Simulation summary

V3Mo5N8 (space group P-6m2) by PBEsol+DMFT -> largest lasting moment of a d shell in the paramagnet 0.348 μB, largest instantaneous moment of a d shell 1.774 μB
AlAg4Au (space group Cmmm, #65) by DFT-PBEsol -> volume 16.4 Å³/atom
indium orthovanadate-V (001), 4.9 Å film by N12 -> electron affinity 5.50 eV
HgAgRbSe2 (space group I-4m2, #119) by sX-LDA -> calculated band gap 0.76 eV
CuIrZr (100) (space group Cmcm, #63), 8.4 Å film by HSE03 (remark: doubtful: it includes the strain energy of another functional's geometry) -> surface energy 2.02 J/m2
Hf4S4SeTe3 (space group P1), P substituting for Te (site 3 of 3), 1 in 6 by rev-vdW-DF2 (remark: doubtful: it relaxed to a cell whose proportions differ from the given one's by over 8%) -> density of states within about 0.4 eV of the Fermi level 0.207 states/eV per atom
NbW2TiO8 (space group Pmmm, #47), neutral tungsten vacancy (site 2 of 2), 36-atom cell, from the pure elements by DFT-PBEsol -> defect formation energy -0.01 eV
Hf5Sc3N8 (space group R-3m, #166), neutral scandium-on-hafnium antisite (site 2 of 3), 32-atom cell, from the pure elements by r2SCAN+SOC -> defect formation energy -0.86 eV